Q: What does DFT (LDA) give for the tetragonal NbYO<sub>4</sub>(001) surface (I4<sub>1</sub>/a) (d<sub>slab</sub> = 8.2 Å) (remark: doubtful: it includes the strain energy of another functional's geometry)?
A: The γ<sub>surf</sub> is 1.14 J m⁻².